DFT results

- reaction Rh(acac)(cod)* + O* → Rh(CH3C(O)CHC(CH2)O)(cod)* + OH* on Rh(111) precovered with 7.6 O per nm², 1.57 nm² cell, acac: acetylacetonate, cod: 1,5-cyclooctadiene: r2SCAN+rVV10//rev-vdW-DF2 (remark: the same calculation in rev-vdW-DF2 missed its lab check on clean surfaces' barriers; the layer has a lower arrangement that the search missed; the layer rearranges into a higher form than its reference, and a lower one may exist; the search may have missed a lower arrangement of the layer; the slab's lower magnetic state isn't used; the clean surface's cell may differ in width; it binds differently on the clean surface) transition-state destabilisation relative to the clean surface, both energies referenced to the gas (positive = less stable) 2.22 eV
- Sn at the (21-31) twin boundary in hcp Ru, substituting for Ru 2.2 Å from the boundary plane, one solute atom per 0.93 nm²: r2SCAN meta-GGA (remark: this method missed its lab check) solute segregation energy, referenced to a substitutional site in bulk Ru (negative values favour segregation) -0.61 eV
- Se-doped BAs (F-43m, 3.12% of As sites substituted, 1.1×10²¹ cm⁻³), periodically repeated neutral dopants, lattice constants fixed at the undoped r2SCAN values, no SOC: TASK on r2SCAN geometries (remark: not checked against measurements) number of conduction electrons per impurity atom 1
- cluster of 6 Zn atoms on a 4H-SiC(0001) surface whose top-layer Si atoms are each terminated by a single H, unreacted with the surface: HSE06+D3(BJ)//r2SCAN+rVV10 (remark: the same calculation in r2SCAN+rVV10 missed its lab check; a larger cell may hold a lower, longer shape) energy difference between heaped or upright and flat-lying structures (former minus latter) 0.09 eV
- body-centered cubic Nb, substitutional Ta (TaNb): RPBE (remark: the same calculation in PBEsol missed its lab check) isotropic elastic dipole (positive for lattice expansion) 0.2 eV
- antipolar orthorhombic (Pbca) HfO2 with Tb on 18.8% of the cation sites and compensating vacancies on 4.69% of the O sites, stress-free, one quasi-random Hf26Tb6O61 cell: DFT-LDA (remark: not checked against measurements; a more distorted form of the stress-free antipolar phase is lower) shortest lattice parameter of the pseudocubic cell 5.035 angstrom, intermediate pseudocubic lattice parameter 5.079 angstrom, largest pseudocubic lattice parameter 5.203 angstrom
- Hf-substitutional Zn in freestanding ML 1T-HfS2: rev-vdW-DF2 (remark: such values missed their lab check) trap level Et − Ev (2+/0) -0.18 eV, trap depth Ec − Et (2+/0) 1.40 eV, vacuum-referenced (+2/0) charge transition level -6.70 eV, trap level Et − Ev (0/2-) 0.60 eV, trap depth Ec − Et (0/2-) 0.63 eV, vacuum-referenced (0/-2) charge transition level -5.92 eV
- a-InGaZnO (In:Ga:Zn = 1:2:1), O atom (neighbours Ga at 1.83 Å (which has 4 O), Ga at 1.87 Å (4 O), Zn at 1.93 Å (4 O)), pristine structure from quench run 7: r2SCAN ΔSCF (remark: not checked against measurements; a learned potential made the glass) O 1s core-level binding energy shift relative to the O average in the defect-free film 0.91 eV